First-principles data

* Y2Sc2InN5 [C2/m, monoclinic]: GGA-PBEsol transverse speed of sound in a polycrystal 4.496 km/s, elastic Debye temperature 635.4 K
* ordered In0.25Ga0.25Al0.5N [Pm, monoclinic]: GGA-PBE transverse speed of sound in a polycrystal 4.297 km/s, elastic Debye temperature 618.9 K
* ordered CdS0.5Te0.25Se0.25 [I-42m, tetragonal]: LDA transverse speed of sound in a polycrystal 1.677 km/s, elastic Debye temperature 187.9 K
* Pb3Cd3Se2STe3 [Cm]: SevenNet-0 (machine-learned potential) transverse speed of sound in a polycrystal 1.411 km/s, elastic Debye temperature 154.6 K
* ordered Na0.5Li0.5Ta0.5Nb0.5O3 [R3, rhombohedral]: GGA-PBEsol transverse speed of sound in a polycrystal 3.460 km/s, elastic Debye temperature 509.5 K
* CsGeBr2Cl [Cm, monoclinic]: PET-OMat-S (machine-learned potential) transverse speed of sound in a polycrystal 1.224 km/s, elastic Debye temperature 121.0 K
* CsRbAl2As2O7 [Imm2]: MACE-MPA-0 (machine-learned potential) transverse speed of sound in a polycrystal 2.335 km/s, elastic Debye temperature 291.1 K
* HfZr2Sn3N8 [C2/m, monoclinic]: PET-OMat-S (machine-learned potential) transverse speed of sound in a polycrystal 3.565 km/s, elastic Debye temperature 494.0 K
* ordered Al0.25In0.5Ga0.25N [P-42m, tetragonal]: GFN1-xTB (tight binding) transverse speed of sound in a polycrystal 2.639 km/s, elastic Debye temperature 358.9 K
* ordered Sr0.5Ca0.5MgO4 [P-1, triclinic]: MACE-MPA-0 (machine-learned potential) transverse speed of sound in a polycrystal 3.325 km/s, elastic Debye temperature 485.3 K
* Li8SiGeO8 [Amm2]: rigid-ion Morse (force field) transverse speed of sound in a polycrystal 3.932 km/s, elastic Debye temperature 619.6 K
* NiPd3SiGe3 [Pm, monoclinic]: PET-OMat-S (machine-learned potential) transverse speed of sound in a polycrystal 2.319 km/s, elastic Debye temperature 310.9 K